First-principles data

compound	symmetry	functional	volume [Å³ per atom]
Mn2NiPtN	P4/mmm	r2SCAN	12
Li₃AgTh₂Te₆ (lithium silver thorium telluride)	C2/m	r2SCAN+rVV10	29
Tl3Np3GeS8	R-3m	r2SCAN+rVV10	27
Ta7Nb9	Pm-3m	r2SCAN	18